Simulation summary

1. NbPt8 in I4/mmm: OFR2 volume 15.2 Å³ per atom
2. BeAg2GeTe4 in #40: PBEsol volume 28.1 Å³ per atom
3. HfZr4Zn5 in #123, -0.8% uniaxial deformation along [100]: PBEsol volume 17.7 Å³ per atom
4. V6MnCo in #65, pressure: 5 GPa: PBEsol volume 11.8 Å³ per atom
5. Sn3Ge7Si2 in #8: r2SCAN volume 25.1 Å³ per atom
6. C2F6Se in #11, pressure: 1.5 GPa: PET-OMat-S+D3(BJ) (machine-learned potential) volume 13.7 Å³ per atom
7. TiNi6Al in #25: PET-OMat-S (machine-learned potential) volume 11.5 Å³ per atom
8. In4BAs3Sb2 in Cm, +2% biaxial strain in the (001) plane: SG4 volume 27.4 Å³ per atom
9. C2H8AtN in #12: rVV10 volume 11.6 Å³ per atom
10. Cd6S2SeTe3 in #156: Stillinger-Weber (force field) volume 29.7 Å³ per atom
11. NiBiO4 in #109: r2SCAN volume 11.7 Å³ per atom
12. Y4Ir7Pb6 in #229, -0.5% uniaxial deformation along [001]: PET-MAD-S 1.6 (machine-learned potential) volume 20.5 Å³ per atom